Simulation summary

Formula, Symmetry, Theory, Result
GaTb4S3, Pm-3m, "phonons alone in r²SCAN, at 300 K", "r2SCAN electron mean free path at room temperature, including any spin-orbit correction 19.0 nm; resistivity due to phonon scattering at room temperature, calculated with the r2SCAN functional and any correction for spin-orbit interaction 19.49 uOhm cm"
BeGeSbP(010) surface, Cc, r2SCAN meta-GGA, surface formation energy 0.84 J/m²
Be2ZnTe3, Cc, "strained cells' levels (r²SCAN, without spin-orbit coupling)", DP constant for holes 2.1 eV
ZrCaTeO6, P312, r2SCAN meta-GGA, atomic volume 13.7 Å3/atom
Zn3Al2SeS5, Cm, DD-RSH-CAM with spin-orbit coupling, computed lowest direct band-to-band transition energy minus band gap in DD-RSH-CAM 0.12 eV
CuHfSiAs, P4/nmm, DFT (PBEsol), density 9.26 g/cm^3; decomposition energy ΔE_d (compound minus competing phases) 2 meV/atom; density of states at the Fermi level 0.16 per eV per atom
LuBa2O4, I4/mmm, r2SCAN meta-GGA, E_form -2.98 eV atom⁻¹
Tl3TaO4, Imm2, "r²SCANh, of the electrons alone, at long wavelengths", double refraction 0.031; refractive index (RI) 2.106